Calculated properties

Calculations on Li4Ca3Si2N6 [P-1] with an estimate of Ce³⁺'s light (r2SCAN+U ΔSCF and a learned potential's force constants, scaled to measurement) yield an estimated energy of Ce³⁺'s 5d-4f emission of 1.35 eV.

With r2SCAN meta-GGA, we obtain for SrCdB8O14 [Pmn21] a shear modulus of 120 GPa and a Young's modulus of 283 GPa.

Calculations on CsTa26S4 [P4/mmm] with r2SCAN meta-GGA yield a density of 13.73 g/cm³, a cohesive energy of 7.38 eV/atom and a states at Fermi level of 0.90 per eV per atom.

With the study of a defect in HSE06 (with r2SCAN's lattice and size correction), we obtain for magnesium at the lithium position (Mg_Li) in DyF2LiO [Cmcm] (remark: 4f levels left out) a dopant donor level below the conduction-band bottom, by HSE06 of 1.30 eV, a defect's acceptor level by HSE06, above the valence-band top of 5.58 eV and a defect's deepest level by HSE06, from the nearer band edge of 1.30 eV.

With r2SCAN meta-GGA, we obtain for TlCrGeSeS3 [P21/m] an energy of the cheapest swap of two unlike atoms of 1.03 eV.

Calculations on Fe12O32P7Sb [P1] with r2SCAN+U yield a largest atomic moment of 3.51 μB, a magnetisation of 0.00 T and a lead of parallel spins over the best other order of -11 meV per magnetic atom.

With HSE06 hybrid DFT, we obtain for AlInN4SnZn [Pc] a calculated band gap of 2.11 eV.

With r2SCAN meta-GGA, we obtain for the (010) face of Ba8Hf3O24Sb4 [Cmmm] a surface energy of 1.10 J/m².

Calculations on KSiH3S [P21/c] with HSE06 hybrid DFT yield a net magnetic moment of 0.00 μB per atom.

With HSE06 hybrid DFT, we obtain for Bi15F32NaO8 [P1] a calculated band gap of 1.99 eV.

With r2SCAN meta-GGA, we obtain for CHf2N [P63/mmc] a net magnetic moment of 0.00 μB per atom.

With r2SCAN meta-GGA, we obtain for As3B4P [Pmn21] a volume of 13.1 Å³ per atom.

Calculations on BeCoNiSi [F-43m] with r2SCAN meta-GGA yield a shear modulus of 125 GPa and a Young's modulus of 315 GPa.

Calculations on MgNb12InSi4C6 [P-6] with r2SCAN meta-GGA yield a net magnetic moment of 0.00 μB per atom.

Calculations on BeO3Si [Ibam] with PBE0 yield a calculated band gap of 8.27 eV.

Calculations on the (10-17) face of Al3O6Ru [R3] with r2SCAN meta-GGA (remark: may be polar) yield a surface energy of 1.81 J/m².

With r2SCAN meta-GGA, we obtain for Sc4AsSe4 [I4/m] a density of 4.69 g/cm³, an energy above competing phases of 78 meV/atom, a cohesive energy of 5.04 eV/atom and a states at Fermi level of 0.30 per eV per atom.

With r2SCAN+rVV10, we obtain for CsF2O5TaW [Cm] a formation energy of -2.91 eV per atom.

Calculations on O2Pd [P-3m1] with optB86b-vdW yield a net magnetic moment of 0.00 μB per atom.

With r2SCAN meta-GGA, we obtain for N2SrTa [P4/nmm] a calculated band gap of 0.00 eV.

With HSE06 hybrid DFT, we obtain for Cu3VO4 [I-42m] a volume of 11.9 Å³ per atom.

Calculations on AgCuGa2Se2Te2 [C2] with the study of doping limits (r2SCAN+rVV10, against HSE06's band edges) yield a n-type doping limit below the conduction-band bottom of 0.57 eV, a p-type doping limit above the valence-band top of -0.10 eV and a lower doping limit of -0.10 eV.

Calculations on Al2P2SZn [Pca21] with r2SCAN meta-GGA yield a net magnetic moment of 0.00 μB per atom.

With r2SCAN meta-GGA, we obtain for the (20-21) face of RhSi [P63/mmc] (remark: perhaps lowered by a distortion) a surface energy of 1.23 J/m².

Calculations on half-Heusler PdSbSc [F-43m] with r2SCAN meta-GGA yield a formation energy of -1.14 eV per atom.

Calculations on BiGaHf2O16Ti4 [P2] with G0W0 from r2SCAN (with r2SCAN's spin-orbit coupling added) yield a calculated least direct gap by G0W0 with spin-orbit coupling of 3.46 eV and a calculated excess of the least direct gap over the band gap by G0W0 with spin-orbit coupling of 0.16 eV.

Calculations on Si8Sb3As8 [P-3] with HSE06 hybrid DFT yield a calculated least direct gap of 0.71 eV and a calculated band gap with spin-orbit coupling of 0.63 eV.

Calculations on Fe2Co3Ga [P-3m1] with r2SCAN meta-GGA yield a largest atomic moment of 3.00 μB, a magnetisation of 1.70 T, a size of the spin polarisation at Fermi level of 65 % and a lead of parallel spins over the best other order of 116 meV per magnetic atom.

Calculations on ScAlO3 [R3c] with r2SCAN meta-GGA yield a density of 4.08 g/cm³ and a cohesive energy of 6.76 eV/atom. In the lab, ScAlO3 (perovskite, Pnma) shows a density of 4.28 g/cm³.

With r2SCAN meta-GGA, we obtain for the (211) face of Al2As4CdTi [I-4] (remark: perhaps lowered by a distortion) a surface energy of 0.83 J/m².

With DFT (PBEsol), we obtain for GeNb4S3Ta14W6 [P4mm] a net magnetic moment of 0.00 μB per atom.

With r2SCAN meta-GGA, we obtain for OsTa3 [P4/nmm] a bulk modulus of 255 GPa.